{"compound": "h-boron nitride", "space_group": "#194", "system": "carbon-boron pair (C_N–B_N), at the measured lattice, charge 0, spin 1/2, about C1 symmetry, nucleus: B with 1 N at 1.38 Å, 1 C at 1.50 Å and 1 B at 1.59 Å, 1.59 Å from the atom with the most spin", "method": "PBEsol on HSE06 geometries", "isotropic ¹¹B hyperfine coupling constant [MHz]": 12.7, "axial part b of the boron-11 hyperfine tensor (where A∥ = a + 2b) [MHz]": 8.00, "e²qQ/h for ¹¹B [MHz]": -3.04, "Voronoi spin population of the atom [electrons]": 0.097}